Within r2SCAN+rVV10, Au2S4Sc2Sn (Amm2) is found to have a net magnetic moment of 0.0 μB/atom.

GaO2Y (P31m) was studied in r²SCAN, where its net magnetic moment equals 0.0 μB/atom.

Within r2SCAN+rVV10, Au2O3Sn2 (P2_1/c) is found to have a net magnetic moment of 0.0 μB/atom.

VCr2AlC2 (P63/mmc) was studied in r²SCAN, where its net magnetic moment equals 0.6 μB/atom.

Within r²SCAN, Al3LuO6 (Pbca) is found to have a net magnetic moment of 0.0 μB/atom.

S5Sc2Ta (P-1) was studied in r2SCAN+rVV10, where its net magnetic moment equals 0.0 μB/atom.

Within r2SCAN+U+rVV10, N2O6Ti (P-31c) is found to have a net magnetic moment of 0.0 μB/atom.

ordered Sc0.25Ga0.75N (Cm) was studied in r²SCAN, where its net magnetic moment equals 0.0 μB/atom.

Cr2InNi (C2/m) was studied in r²SCAN, where its net magnetic moment equals 0.0 μB/atom.

Within r2SCAN+U, Fe2O(PO4) (Pnma) is found to have a net magnetic moment of 0.0 μB/atom.

DyNiPtO4 (C2/c) was studied in r2SCAN+U (remark: 4f moments left out; the magnetic order is undecided), where its net magnetic moment equals 0.0 μB/atom.

Within r²SCAN, MgMnTa2 (P4/nmm) (remark: the magnetic order is undecided) is found to have a net magnetic moment of 0.1 μB/atom.

Within GGA-PBEsol, NTa2Zn4 (P3) is found to have a net magnetic moment of 0.0 μB/atom.

Ba8Mo8O23 (P4/mmm) was studied in r²SCAN (remark: the magnetic order is undecided), where its net magnetic moment equals 0.0 μB/atom.

Within r²SCAN, Cu2RhSc (P4) is found to have a net magnetic moment of 0.0 μB/atom.

Ga3NO2 (Pnma) was studied in r²SCAN, where its net magnetic moment equals 0.0 μB/atom.

TiNbVIn (F-43m) was studied in r²SCAN, where its net magnetic moment equals 0.2 μB/atom.

Within r²SCAN, Th3Mo2Os5 (P-1) is found to have a net magnetic moment of 0.0 μB/atom.

AgTiO2 (C2/m) was studied in r2SCAN+U, where its net magnetic moment equals 0.0 μB/atom.

Within r²SCAN, Ba2Nb2O5 (P4/nmm) is found to have a net magnetic moment of 0.0 μB/atom.

Within r²SCAN, Fe5GdHf4 (P4/mmm) (remark: the magnetic order is undecided) is found to have a net magnetic moment of 0.4 μB/atom.

InMgPdSb3 (R3m) was studied in r2SCAN+rVV10, where its net magnetic moment equals 0.0 μB/atom.

Within r²SCAN, InN3Zn3 (Cmc2_1) is found to have a net magnetic moment of 0.0 μB/atom.

BiMn2Sb (Pmmn) was studied in r²SCAN, where its net magnetic moment equals 1.9 μB/atom.

CdGa2Te4 (R-3m) was studied in optB86b-vdW, where its net magnetic moment equals 0.0 μB/atom.

Li8Mn3O15Si4 (P2_1) was studied in r2SCAN+U, where its net magnetic moment equals 0.0 μB/atom.

CrPt4V (Pmmn) was studied in GGA-PBEsol, where its net magnetic moment equals 0.0 μB/atom.

Within r²SCAN, B2CGd (Pbam) (remark: the magnetic order is undecided) is found to have a net magnetic moment of 0.0 μB/atom.

Cr4Si3 (Pna2_1) was studied in r²SCAN, where its net magnetic moment equals 0.0 μB/atom.

Within r2SCAN+rVV10, In2Te5V2 (P-3m1) (remark: the magnetic order is undecided) is found to have a net magnetic moment of 0.0 μB/atom.

CrF7Sn (P4/mbm) was studied in r2SCAN+U+rVV10, where its net magnetic moment equals 0.0 μB/atom.

Within r2SCAN+rVV10, Cu3Ga2Sb3 (P4/mmm) is found to have a net magnetic moment of 0.0 μB/atom.